When C_{Ga} in zinc blende GaSb (charge +1) is calculated with GGA-PBEsol (remark: the host's gap nearly or wholly closes in this functional; sensitive to a small gap between the defect's levels), the on-site force constant of C (in any direction) is 8.8 eV/Å².